First-principles data

Formula	System	Functional	Shortest distance from the molecule's H to the surface's Cu [Å]	Height of the precursor's Ru above the undisturbed layer's top heavy atom [Å]	Net Bader charge of the adsorbed molecule [e]
Cu(111) (clean surface)	bis(ethylcyclopentadienyl)ruthenium adsorbed on a full inhibitor layer of 1,3-diisopropylimidazol-2-ylidene (bound by IiPr → IiPr*; 1.3 per nm²), less one molecule per cell,, 1.48 nm² of surface per supercell	r²SCAN+rVV10	2.60	0.0	-0.11